| Formula | Method | Remark | Result |
|---|---|---|---|
| reaction Al(N(CH3)2)(CH3)* → Al(N(CH3)2)* + CH3* on Mo(110) | harmonic transition-state theory on RPBE//rev-vdW-DF2 | - | 200 °C forward rate constant, log10(k/s⁻¹) 2.3; 300 °C forward rate constant, log10(k/s⁻¹) 3.8; 400 °C forward rate constant, log10(k/s⁻¹) 4.8; log₁₀(k_−1/s⁻¹), reverse step, per site with θ = 1 for each reacting adsorbate, T = 300 °C 6.1 |
| the reaction CHCHC* → CHC* + CH* on Rh(211) | harmonic transition-state theory on r2SCAN+rVV10//rev-vdW-DF2 | the same calculation in rev-vdW-DF2 missed its lab check on barriers; the slab's lower magnetic state isn't used | 200 °C forward rate constant, log10(k/s⁻¹) 0.2; 300 °C forward rate constant, log10(k/s⁻¹) 2.5; 400 °C forward rate constant, log10(k/s⁻¹) 4.1; log₁₀(k_−1/s⁻¹), reverse step, per site with θ = 1 for each reacting adsorbate, T = 300 °C -3.0 |
| the reaction AlCl2* → AlCl* + Cl* on Al/Co-terminated CoAl(110) | harmonic transition-state theory on RPBE//rev-vdW-DF2 | - | 200 °C forward rate constant, log10(k/s⁻¹) 10.2; 300 °C forward rate constant, log10(k/s⁻¹) 10.6; 400 °C forward rate constant, log10(k/s⁻¹) 10.9; log₁₀(k_−1/s⁻¹), reverse step, per site with θ = 1 for each reacting adsorbate, T = 300 °C 8.9 |
| reaction TiCpCl3* + H* → TiCpCl2* + HCl* on Al-terminated Al3Ti(110) | harmonic transition-state theory on r2SCAN+rVV10//rev-vdW-DF2 | the same calculation in rev-vdW-DF2 missed its lab check on barriers; may include the slab's own magnetism; only an estimate, as no saddle converged | log10 of the site-normalized forward rate constant in s⁻¹ at unit coverages, 200 °C 2.6; log10 of the site-normalized forward rate constant in s⁻¹ at unit coverages, 300 °C 4.3; log10 of the site-normalized forward rate constant in s⁻¹ at unit coverages, 400 °C 5.6; log₁₀(k_−1/s⁻¹), reverse step, per site with θ = 1 for each reacting adsorbate, T = 300 °C 8.3 |